formula & symmetry & system & theory & remark & result \\
\hline
tetragonal Pd5 Zn4 Zr1 & P4/mmm & - & BEEF-vdW & - & calculated band gap 0.00 eV \\
monoclinic Al4 Co2 Ni1 Ru1 & C2 & $\mathrm{Mn_{Ru}}$, 1/4 substitution & DFT-r2SCAN & doubtful: the cells may be in different spin or electronic states, so their differences needn't come from the stated change & density of states within about 0.4 eV of the Fermi level 0.321 states/eV per atom; spin polarisation near the Fermi level 24.62 %; net spin moment of the cell 7.176 μB \\
cubic barium aluminum niobate (Ba$_{2}$AlNbO$_{6}$) & Fm$\bar{3}$m & $\mathrm{Bi_{Nb}}$, 1/4 substitution & DFT-r2SCAN & - & lattice constant a 8.013 Å; mean distance from the doped site to its 6 nearest neighbours 2.093 Å; change in volume per atom 1.413 % \\
tetragonal C3 Hf3 N2 Nb2 (001) surface & I4/mmm & 11.3 Å slab & DFT-HSE06 & - & density of states within about 0.2 eV of the Fermi level 0.276 states/eV per atom \\
rhombohedral Mg2 Ni1 O6 Pd1 & R3 & - & DFT-PBEsol & - & transverse speed of sound in a polycrystal 3.950 km/s; elastic Debye temperature 611.9 K \\
orthorhombic Al1 Ga1 S3 & Cmc2$_{1}$ & - & DFT (LDA) & - & electron effective mass 0.45 electron masses \\
Ca9Bi3N2 & P-3m1 & neutral Ca vacancy (13-fold site), 28-atom cell & DFT (LDA) & - & density of states within about 0.4 eV of the Fermi level 0.187 states/eV per atom \\
tetragonal Co1 P1 Rh1 & P4/nmm & - & DFT-PBEsol & - & lowest optical phonon at the zone centre (negative if imaginary) 113.0 cm⁻¹ \\
KMnCl3 & P21/m & - & DFT-r2SCAN & not the ground state & lattice constant a 7.387 Å; lattice constant b 5.268 Å; lattice constant c 8.407 Å \\
1T-palladium ditelluride & - & $\mathrm{Pt_{Pd}}$, 1/9 substitution & optB88-vdW & - & density of states within about 0.4 eV of the Fermi level 0.464 states/eV per atom \\
trigonal BaSi2 & P-3m1 & (11-20) surface, 10.1 Å film & DFT-PBEsol & - & density of states within about 0.2 eV of the Fermi level 0.327 states/eV per atom \\
orthorhombic Ba1 Cu1 Sc1 Te3 & Cmcm & $\mathrm{Na_{Ba}}$, 1/6 substitution & DFT-HSE06 & doubtful: it includes the strain energy of another functional's geometry & substitution energy 2.72 eV \\